First-principles data

| formula | system | theory | Cu-Cl distance (bond that the reaction breaks) [Å] | Cu-Cl Mayer bond order (bond that the reaction breaks) | Si-N distance (bond that the reaction breaks) [Å] | Si-N Mayer bond order (bond that the reaction breaks) | Cu-N distance (bond that the reaction forms) [Å] | Cu-N Mayer bond order (bond that the reaction forms) |
|---|---|---|---|---|---|---|---|---|
| the reactant complex of the gas-phase ligand exchange CuCl + Si(CH3)3(N(CH3)2) → Cu(N(CH3)2) + SiCl(CH3)3 | singlet | ωB97X-D3(BJ) | 2.09 | 0.98 | 1.80 | 0.81 | 1.96 | 0.50 |